First-principles data

Task: estimate the GGA-PBE result for GeZn<sub>2</sub>O<sub>3</sub> in P3m1, trigonal (lattice fixed to that of CdZn<sub>2</sub>O<sub>3</sub>).
Answer: average distance from each atom to its closest neighbor 2.042 Å and ⟨d<sub>NN</sub>⟩ (Ge site, 4-fold coordination) 2.220 Å

Task: estimate the r²SCAN result for PdNiGeSi in Pm, monoclinic (uniaxial [100] strain of -3%, laterally clamped).
Answer: average distance from each atom to its closest neighbor 2.346 Å, shortest Pd–X distance (X in the first shell) 2.363 Å and largest Pd–ligand distance in the first coordination shell 2.952 Å

Q: What does GGA-PBE give for TiVGeSi<sub>3</sub> in C2, monoclinic (uniaxial [100] strain of -3.6%, laterally clamped)?
A: The average distance from each atom to its closest neighbor is 2.506 Å, the shortest Ti–X distance (X in the first shell) is 2.524 Å and the largest Ti–ligand distance in the first coordination shell is 2.812 Å.

Task: estimate the GGA-PBEsol result for Sc2Y2AlN5 in R3m (+2.25% biaxial strain in the (0001) plane, other dimensions held).
Answer: average distance from each atom to its closest neighbor 2.288 Å, shortest N–X distance (X in the first shell) 2.206 Å and largest N–ligand distance in the first coordination shell 2.395 Å

Task: estimate the GGA-PBE result for ordered Al<sub>3</sub>Si<sub>0.5</sub>Ge<sub>0.5</sub> in P-6m2, hexagonal (uniaxial [1-100] strain of +3%, laterally clamped).
Answer: average distance from each atom to its closest neighbor 2.832 Å, shortest Ge–X distance (X in the first shell) 2.844 Å and largest Ge–ligand distance in the first coordination shell 2.940 Å

Q: What does GGA-PBEsol give for ordered Ga<sub>0.625</sub>Al<sub>0.375</sub>N in P3m1, trigonal (uniaxial [1-100] strain of +1%, laterally clamped)?
A: The average distance from each atom to its closest neighbor is 1.922 Å, the shortest Al–X distance (X in the first shell) is 1.900 Å and the largest Al–ligand distance in the first coordination shell is 1.923 Å.

Q: What does GGA-PBE give for Ag<sub>7</sub>In<sub>3</sub> in P3m1, trigonal (uniaxial [0001] strain of +1.6%, laterally clamped) (remark: doubtful: the k-mesh, or the interpolation on it, may be too coarse)?
A: The average distance from each atom to its closest neighbor is 2.977 Å, the shortest In–X distance (X in the first shell) is 3.053 Å and the largest In–ligand distance in the first coordination shell is 3.845 Å.

Task: estimate the GGA-PBEsol result for Ag<sub>5</sub>SbS<sub>4</sub> in Cmc2<sub>1</sub>, orthorhombic (+2% biaxial strain parallel to (010), zero out-of-plane strain).
Answer: average distance from each atom to its closest neighbor 2.482 Å, shortest S–X distance (X in the first shell) 2.458 Å and largest S–ligand distance in the first coordination shell 3.007 Å